Crystal, Space group, System, Functional, Typical nearest-neighbour Mo–Mo separation [Å], Typical separation of Mo from its nearest Rh neighbour [Å], Typical nearest-neighbour Rh–Rh separation [Å]
Rh, Fm-3m, "randomly placed Mo atoms on Rh sites, 5.8 per 100 lattice sites", DFT (PBEsol), 3.44, 2.62, 2.65